Computed values

We ran HSE06 on an aluminum-for-titanium substitution in ilmenite-type NiTiO3 (1 in 8) (remark: not the ground state) and found that its theoretical largest spacing between adjacent energy levels near the Fermi level is 3.481 eV, its theoretical E_LUMO − E_HOMO is 0.077 eV, its net spin magnetisation per cell is 15 Bohr magnetons and its maximum local spin moment is 1.728 Bohr magnetons.
When a silver-for-cadmium substitution in rhombohedral CdAlSbTe (#160) (1 in 7) is calculated with r2SCAN, the theoretical largest spacing between adjacent energy levels near the Fermi level is 1.424 eV and the theoretical E_LUMO − E_HOMO is 0.000 eV.